Calculated properties

When Sn substituting for Pd in TiPd2 in I4/mmm (1 in 18) is calculated with DFT-HSE06 (remark: doubtful: it includes the strain energy of another functional's geometry), the substitutional energy is -0.40 eV.

When a Zn-on-Ga substitution (Zn_Ga) in hexagonal GaAlTe2 in No. 187 (1 in 8) is calculated with DFT (LDA) (remark: doubtful: it includes the strain energy of another functional's geometry), the substitutional energy is 0.29 eV.

When an Al-on-Fe substitution (Al_Fe) in tetragonal Hf4FePt in No. 124 (1 in 4) is calculated with DFT-r2SCAN, the lattice constant a is 6.462 Å, the unit cell dimension c is 5.505 Å, the average of the 10 shortest interatomic distances from the doping site is 2.759 Å and the change in average atomic volume is 0.886 %.

When a (001)-oriented surface of orthorhombic Zr2Ag4Zn3 in No. 69 (20.1 Å film) is calculated with TASK, the workfunction is 4.10 eV.

We ran EAM (force field) on the (110) surface of Pd5Ag2 in C2/c (9.0 Å film) and found that its surface energy is 1.52 J/m^2.

When a Ga-on-Al substitution (Ga_Al) in B2 PdAl in No. 221 (1 in 16) is calculated with DFT-r2SCAN, the substitutional energy is 0.68 eV.

When a (100)-oriented film of KGeF3 (about 14 Å thick (on the ordered crystal's own axes), with Cs for the outermost K) is calculated with HISS, the calculated minimum direct band gap is 4.915 eV.

We ran DFT-r2SCAN on a neutral N-site vacancy (V_N) in cubic Cs2MgFeC6N6 in No. 225 (32-atom cell, from the pure elements) (remark: doubtful: it includes the strain energy of another functional's geometry) and found that its E_f is 5.37 eV.